First-principles data

gaseous SnH3(iPr), name: trihydrido(isopropyl)tin by ωB97M-V//ωB97X-D3(BJ) (remark: not checked against measurements) => first vertical ionization energy 9.50 eV, first adiabatic ionization energy (cation fragmented but still loosely held together) 8.34 eV
gaseous ZnPh2, name: diphenylzinc by ωB97M-V//ωB97X-D3(BJ) (remark: not checked against measurements) => first vertical ionization energy 8.91 eV, adiabatic ionization energy 8.59 eV
gaseous SiH(NH2)3, name: triaminosilane by B2GP-PLYP-D3(BJ)//ωB97X-D3(BJ) (remark: not checked against measurements) => first vertical ionization energy 9.26 eV, adiabatic ionization energy 8.70 eV
gaseous TeHBr, name: bromohydridotellurium by B2GP-PLYP-D3(BJ)//ωB97X-D3(BJ) (remark: not checked against measurements) => first vertical ionization energy 8.71 eV, adiabatic ionization energy 8.69 eV, VEA 0.77 eV, AEA 1.82 eV, anion vertical detachment energy 2.63 eV